We ran r2SCAN+DMFT at 600 K with a fixed double counting on Co<sub>9</sub>Si<sub>4</sub>B<sub>2</sub> [I-42m] (double counting: fixed, kelvin: 600) and found that its share of the density of states projected onto magnetic ions at the poorer gap edge in dynamical mean-field theory (0 if there is no gap or a wide band sets it) is 0.00 %. When ThCr2Si2-type LaCo<sub>2</sub>Si<sub>2</sub> [I4/mmm] (double counting: fixed, kelvin: 600) is calculated with r2SCAN+DMFT at 600 K with a fixed double counting, the share of the density of states projected onto magnetic ions at the poorer gap edge in dynamical mean-field theory (0 if there is no gap or a wide band sets it) is 0.00 %. We ran r2SCAN+DMFT at 600 K on CuCo<sub>2</sub>O<sub>4</sub> (copper cobaltite) [Imma] (double counting: following, kelvin: 600) and found that its share of the density of states projected onto magnetic ions at the poorer gap edge in dynamical mean-field theory (0 if there is no gap or a wide band sets it) is 5 %. When Mn3Co4Ge [I4/mmm] (double counting: fixed, kelvin: 600) is calculated with r2SCAN+DMFT at 600 K with a fixed double counting, the share of the density of states projected onto magnetic ions at the poorer gap edge in dynamical mean-field theory (0 if there is no gap or a wide band sets it) is 0.00 %. When MnFeCo<sub>6</sub> [Amm2] (double counting: fixed, kelvin: 600) is calculated with r2SCAN+DMFT at 600 K with a fixed double counting, the share of the density of states projected onto magnetic ions at the poorer gap edge in dynamical mean-field theory (0 if there is no gap or a wide band sets it) is 0.00 %. When Mn<sub>7</sub>Os<sub>3</sub> [P2<sub>1</sub>] (double counting: fixed, kelvin: 600) is calculated with r2SCAN+DMFT at 600 K with a fixed double counting, the share of the density of states projected onto magnetic ions at the poorer gap edge in dynamical mean-field theory (0 if there is no gap or a wide band sets it) is 0.00 %. We ran r2SCAN+DMFT at 600 K with a fixed double counting on Zr<sub>2</sub>FeGa<sub>8</sub> [P4/mmm] (double counting: fixed, kelvin: 600) and found that its share of the density of states projected onto magnetic ions at the poorer gap edge in dynamical mean-field theory (0 if there is no gap or a wide band sets it) is 0.00 %. When Mn<sub>3</sub>O<sub>4</sub> (manganomanganic oxide) [I4<sub>1</sub>/amd] (double counting: following, kelvin: 600) is calculated with r2SCAN+DMFT at 600 K, the share of the density of states projected onto magnetic ions at the poorer gap edge in dynamical mean-field theory (0 if there is no gap or a wide band sets it) is 72 %. When YCo<sub>3</sub>B<sub>2</sub> [P6/mmm] (double counting: fixed, kelvin: 600) is calculated with r2SCAN+DMFT at 600 K with a fixed double counting, the share of the density of states projected onto magnetic ions at the poorer gap edge in dynamical mean-field theory (0 if there is no gap or a wide band sets it) is 0.00 %. When Fe5Al [C2/m] (double counting: fixed, kelvin: 600) is calculated with r2SCAN+DMFT at 600 K with a fixed double counting, the share of the density of states projected onto magnetic ions at the poorer gap edge in dynamical mean-field theory (0 if there is no gap or a wide band sets it) is 0.00 %. When Nb<sub>2</sub>Mn<sub>3</sub>Al [P6<sub>3</sub>/mmc] (double counting: fixed, kelvin: 600) is calculated with r2SCAN+DMFT at 600 K with a fixed double counting, the share of the density of states projected onto magnetic ions at the poorer gap edge in dynamical mean-field theory (0 if there is no gap or a wide band sets it) is 0.00 %. When Mn<sub>2</sub>Ir [Cmcm] (double counting: fixed, kelvin: 600) is calculated with r2SCAN+DMFT at 600 K with a fixed double counting, the share of the density of states projected onto magnetic ions at the poorer gap edge in dynamical mean-field theory (0 if there is no gap or a wide band sets it) is 0.00 %. We ran r2SCAN+DMFT at 600 K with a fixed double counting on Fe<sub>3</sub>Co<sub>2</sub> [R-3m] (double counting: fixed, kelvin: 600) and found that its share of the density of states projected onto magnetic ions at the poorer gap edge in dynamical mean-field theory (0 if there is no gap or a wide band sets it) is 0.00 %.